Simulation summary

According to DFT (PBE), BaSrHfNbO6 (F-43m) has a density of states within about 0.2 eV of the Fermi energy of 0.220 states/eV per atom. According to DFT (PBE), a two-dimensional structure of CrAsS4 (remark: not the ground state) has a net spin moment of 0.50 μB/atom. According to r2SCAN meta-GGA, Au2SnBi (P-6m2) has a density of states within about 0.2 eV of the Fermi energy of 0.408 states/eV per atom. At the vdW-DF level, orthorhombic Fe6CoNi (Amm2, orthorhombic) (+0.5% (001) biaxial strain) shows a computed bandgap of 0.00 eV. According to r2SCAN meta-GGA, Co2Ni2GeSi3 (Pm) (remark: doubtful: it includes the strain energy of another functional's geometry) has a formation enthalpy of -0.38 eV/atom. At the DFT (PBE) level, monoclinic NaP2BiSe6 (P21, monoclinic) (+1% (001) biaxial strain) shows a distance from Bi to its farthest first-shell neighbor of 3.234 Å and a relative change in the (001) interplanar spacing of -0.910 %. According to MACE-MPA-0 (machine-learned potential), Li2NiCo3O8 (R3m) (at 6 GPa) has a mean atomic volume of 9.2 Å³ per atom. At the DFT (PBE) level, orthorhombic ordered Si0.5Sn0.5 (Imm2, orthorhombic) (ε_biax = +2.4% in the (001) plane, all other strains zero) shows an average nearest-neighbor distance of 2.612 Å, a distance from silicon to the closest atom in its first coordination shell of 2.512 Å and a distance from Si to its farthest first-shell neighbor of 2.673 Å. At the GW (G₀W₀@PBE) level, MgCdZn2O4 (P3m1) shows a computed bandgap of 1.19 eV. At the PBE+rVV10L level, tetragonal MgSnO2 (P4mm, tetragonal) (in the unit cell of CdSnO2) shows a directionally averaged hole effective mass (harmonic mean) of 1.149 m_0. According to DFT (PBE), hexagonal ordered Al0.5InGa0.5O3 (P-6m2, hexagonal) has a Hill shear modulus of 79.70 GPa, a Young's modulus (Voigt–Reuss–Hill average) of 207.6 GPa, an elastic stiffness c11 of 269.4 GPa, an elastic stiffness c12 of 137.0 GPa and an elastic stiffness c13 of 122.7 GPa. According to optB86b-vdW, cubic lanthanum vanadium trioxide (Pm-3m, cubic) has a net spin moment of 0.12 μB/atom. According to DFT (PBEsol), SnGe (I-4m2) has a lowest Γ-point phonon frequency excluding acoustic modes (imaginary reported as negative) of 36.72 cm-1. According to DFT (PBEsol), trigonal lithium strontium orthosilicate (P3121, trigonal) (applied [11-20]–[1-100] shear of +1.12%) (remark: doubtful) has a directionally averaged hole effective mass (harmonic mean) of 3.230 m_0. At the DFT (PBEsol) level, rhombohedral ordered Ga0.5Al0.5P (R3m, rhombohedral) (+3% (0001) biaxial strain) shows a relative change in the (0001) interplanar spacing of -1.451 %. At the optB86b-vdW level, hexagonal Fe3Sn (P63/mmc, hexagonal) shows a computed bandgap of 0.00 eV.